Task: estimate the r2SCAN result for Ti₂Cu in #139.
Answer: plasma frequency anisotropy ωp,mid/ωp,max along the principal axes 1, fraction of incident solar radiation absorbed by a flat surface 40 %, T_vis (daylight, 10 nm thick film) 17 %, quasi-static Q_LSPR (−ε1/ε2) at 350 nm 0.00, reflectivity at 350 nm 46 % and polarised reflectance contrast ΔR at 350 nm 11 points

Task: estimate the r2SCAN result for Ti₈O₁₃ in #2.
Answer: volumetric mass density 4.28 g cm⁻³, formation energy ΔEcp relative to the most competing phases 72 meV/atom, crystal binding energy relative to isolated atoms 6.69 eV per atom and N(EF) 0.18 per eV per atom

Q: What does r2SCAN give for ordered Ge₀.₇₅Si₀.₂₅O₂ in #154?
A: The volumetric mass density is 3.88 g cm⁻³, the formation energy ΔEcp relative to the most competing phases is 51 meV/atom and the crystal binding energy relative to isolated atoms is 5.32 eV per atom.

Q: What does r2SCAN+U give for Nd₃FeO₆ in #36?
A: The r2SCAN+U BTE phonon MFP at 50% thermal conductivity accumulation at 300 K is 61.9 nm and the four-phonon scattering fraction for heat-carrying modes at 300 K from the Boltzmann transport equation with r2SCAN+U is 5.0 %.

Q: What does PBEsol+DMFT at 600 K give for Ca₂FeAlPO₃ in #129 (double counting: following, kelvin: 600)?
A: The spectral weight on magnetic ions normalised to the total at the poorer edge of the DMFT energy gap, assigned 0 if there is no gap or a broad band sets it is 0.00 %.

Task: estimate the r2SCAN result for Zn₃TeS₂ in #9.
Answer: lattice thermal conductivity along the a axis at 300 K from the Boltzmann transport equation with r2SCAN 14.55 W/(m·K), lattice thermal conductivity along the b axis at 300 K (BTE, r2SCAN) 12.53 W/(m·K), lattice thermal conductivity along [001] at 300 K obtained by solving the BTE with r2SCAN force constants 13.87 W/(m·K), cutoff MFP giving half of the total lattice thermal conductivity at 300 K by the BTE with the r2SCAN meta-GGA 216.8 nm, Tr(κL)/3 of the isotopically pure material at 300 K (BTE, r2SCAN functional) 14.36 W/(m·K) and 4-phonon to total scattering rate ratio for heat-carrying modes (phonon BTE, r2SCAN, 300 K) 17.2 %

Q: What does r2SCAN+rVV10, with independent particles give for Ho₂AlS in #63?
A: The k_film(365 nm) is 1.38 and the refractive index n of the film at 365 nm is 1.98.

Task: estimate the r2SCAN+U result for Ba₃CrO₆(010) in #36 (spin-unpolarized).
Answer: surface energy per unit area 0.32 J/m^2

Q: What does phonons alone in r2SCAN, at 300 K give for ZrMoN in #129?
A: The electronic mean free path ℓ at T = 300 K calculated with r²SCAN is 7.2 nm.

Q: What does r2SCANh give for Cs₂Ti₅O₁₁ in #12?
A: The ε∞ is 3.72, the wavenumber of the lowest optical phonon at the Γ point is 40 cm-1 and the highest zone-centre phonon wavenumber with the longitudinal-optical (LO) correction is 963 cm-1.

Q: What does r2SCAN give for Al₂GeS in #122?
A: The ε_elec from r2SCAN is 8.90.

Q: What does r2SCAN, from the optical spectrum give for Pr₂Au₃Sb in #25?
A: The plasma frequency ωp of the free electrons is 3.39 eV.